Computed values

With PBEsol, we obtain for the band of the O-C stretch of CH3 bonded to O (mixed with the Hf-O stretch of O bonded to C and Hf; the highest in wavenumber of 3 such; one mode per cell) at the reacting site before the step O-Hf(OMe)3* → O-HfH(OMe)2* + H2C=O (earlier: Hf(OMe)4 monomer binds at O-H and loses OMe as MeOH) on α-cristobalite SiO2(101) with 4.9 single silanols per nm² (1.6 nm² cell) (remark: such values missed their lab check in r2SCAN+rVV10) a wave number (harmonic) of 1210 1/cm.